DFT results

TiNaRb3O4 in P2_1/c, (1 0 0) face, terminated by Rb over O, from the bulk band edges by HSE06 hybrid DFT => E_vac − E_CBM -0.7 eV
NbSeS in R3m by r²SCAN+rVV10 => volume 21 Å³/atom